Computed values

Within SevenNet-l3i5 (machine-learned potential), Bi2SrS6 in P-31m, no. 162 (uniaxial strain ∥ [1-100]: +1%) (remark: without LO-TO splitting) is found to have a highest Γ-point phonon frequency of 264 1/cm.
Within LAK, GaTi3B in Pm-3m, no. 221 is found to have a calculated band gap of 0.00 eV.
Within GGA-PBEsol, AgLi3Cl4 in R3m, no. 160 ((0001) in-plane biaxial strain of +1%) (remark: without LO-TO splitting) is found to have a highest Γ-point phonon frequency of 400 1/cm.
Within AM05, Al3CuAgNiZr3 in P-6, no. 174 is found to have a near-Fermi-level density of states (DOS, window half-width ≈ 0.2 eV) of 0.542 states/eV per atom.
Within GGA-PBEsol, GaAlFe6Si4 in I4/mmm, no. 139 (uniaxial strain ∥ [001]: +1.5%) is found to have a frequency of the lowest Γ-point optical mode (negative values denote imaginary frequencies) of 138.5 1/cm.
CuAlCo3W in I4/mmm, no. 139 was studied in DFT-LDA (remark: doubtful: it includes the strain energy of another functional's geometry), where its formation energy equals -0.16 eV per atom.
LaAcCs2Se4 in P2/m, no. 10 was studied in TM, where its atomic volume equals 36.7 Å³/atom.
Within r²SCAN, AsTe in I4/mmm (remark: without LO-TO splitting) is found to have a highest Γ-point phonon frequency of 224 1/cm.
PdSr2H4 in I4/mmm, no. 139 (constrained to the Ca2PdH4 lattice) was studied in GGA-PBEsol, where its frequency of the lowest Γ-point optical mode (negative values denote imaginary frequencies) equals 114.2 1/cm.
CuLi4Si in P4/mmm, no. 123 was studied in HISS, where its near-Fermi-level density of states (DOS, window half-width ≈ 0.2 eV) equals 0.214 states/eV per atom.
Within TASK, CdThNAs in R-3m, no. 166 (uniaxial ε_[11-20] = +1.5%, ε_⊥ = 0) is found to have a calculated band gap of 1.33 eV.
SnGeS4 in I-4, no. 82 was studied in mBJ, where its average electron effective mass equals 0.67 m₀.
PdMoHf2 in Fm-3m, no. 225 was studied in DFT-LDA, where its formation energy equals -0.46 eV per atom.
SnGe2 in P-3m1 (-1% biaxial strain in the (0001) plane) was studied in r²SCAN, where its atomic volume equals 26.4 Å³/atom.
Ba2LaSbO6 in R-3 was studied in vdW-DF, where its atomic volume equals 17.4 Å³/atom.
BaSr3ZnAu in Pmm2 was studied in GGA-PBEsol, where its compression modulus equals 22 GPa.